Q: What does PBE give for Zn3PbSn2As3P3 (space group Pmm2)?
A: The density is 5.268 g/cc, the nearest-neighbor distance averaged over all atoms is 2.478 Å, the average distance from P to its 4 nearest neighbors is 2.509 Å and the average distance from As to its 4 nearest neighbors is 2.576 Å.

Task: estimate the PBEsol result for BiSbV2O8 (space group P422).
Answer: density 6.430 g/cc, nearest-neighbor distance averaged over all atoms 1.851 Å, lattice parameter along the a axis 5.497 Å, c 4.791 Å, average distance from Bi to its 8 nearest neighbors 2.426 Å and average distance from Sb to its 8 nearest neighbors 2.377 Å

Task: estimate the PBEsol result for monoclinic ScAlTaNbO8 (space group P2, monoclinic).
Answer: density 6.104 g/cc, nearest-neighbor distance averaged over all atoms 1.917 Å, lattice parameter along the a axis 4.649 Å, b-axis length 5.577 Å, c 4.971 Å and conventional unit cell angle β 90.12 degrees

Task: estimate the PBEsol result for cubic Mn12Si3Ge (space group Pm-3m, cubic) (remark: doubtful).
Answer: density 7.740 g/cc, nearest-neighbor distance averaged over all atoms 2.412 Å, lattice parameter along the a axis 5.594 Å, average distance from Si to its 8 nearest neighbors 2.415 Å and average distance from Ge to its 8 nearest neighbors 2.444 Å

Q: What does PBEsol give for rhombohedral CoPt3Pd8Ni4 (space group R3m, rhombohedral)?
A: The density is 13.29 g/cc, the nearest-neighbor distance averaged over all atoms is 2.577 Å, the lattice parameter along the a axis is 2.691 Å, the c is 103.4 Å, the average distance from Co to its 12 nearest neighbors is 2.635 Å and the average distance from Pt to its 12 nearest neighbors is 2.734 Å.

Task: estimate the PBE result for monoclinic Ba3CdInSb4 (space group Cm, monoclinic).
Answer: density 5.691 g/cc, nearest-neighbor distance averaged over all atoms 3.183 Å, lattice parameter along the a axis 17.88 Å, b-axis length 5.041 Å, c 7.839 Å and conventional unit cell angle β 111.5 degrees

Task: estimate the PBE result for PtCo3Al4 (space group P4/mmm).
Answer: density 8.041 g/cc, nearest-neighbor distance averaged over all atoms 2.503 Å, lattice parameter along the a axis 2.827 Å, c 12.40 Å and average distance from Co to its 8 nearest neighbors 2.475 Å

Task: estimate the r2SCAN result for Ti2AlSi2Ge (space group C2).
Answer: density 4.627 g/cc, nearest-neighbor distance averaged over all atoms 2.580 Å, average distance from Ge to its 10 nearest neighbors 2.736 Å and average distance from Al to its 10 nearest neighbors 2.733 Å